Calculations on columbite MnNb2O6 with r2SCAN+D4, with HSE06's ε∞ yield a low-frequency dielectric constant of 23.1. As measured, MnNb2O6 (Pbcn) has a static permittivity of 22.4 (ceramic, microwave frequency).
Calculations on hcp Gd in P6_3/mmc, no. 194 with vdW-DF2 yield a compression modulus of 34 GPa. Experiment gives it a bulk modulus of 38.3 GPa.